1. AuGaS2 (space group No. 9): r2SCAN average self-force constant of Au 113 N/m, average self-force constant of Ga 165 N/m, average self-force constant of S 161 N/m
2. huntite-type TmAl3(BO3)4, at a temperature of 300 K: r2SCAN size of cubic forces relative to harmonic forces in per cent for classical thermal motion 11, 100 × τ_4ph⁻¹/τ_total⁻¹ for heat-carrying modes 7, percentage contribution of tunneling to thermal conductivity 7
3. T′-Pr2CuO4 (space group No. 139), at a temperature of 600 K: r2SCAN κ-weighted median phonon group velocity for transport along the most conductive direction 2.3 km s⁻¹, median τ of heat-carrying phonons along the κ_max direction 2.1 ps
4. RhSeF (space group C2/m), at 300 K: r2SCAN+rVV10 κ-weighted median phonon group velocity for transport along the least conductive direction 0.92 km s⁻¹, median τph (heat carriers, lowest-κ direction) 32 ps